When TiTaSbO6 (P-1) is calculated with r²SCANh, the formation energy is -2.73 eV per atom.
We ran r²SCAN+U+rVV10 on Sr2VBr6 (C2/m) and found that its formation energy is -1.95 eV per atom.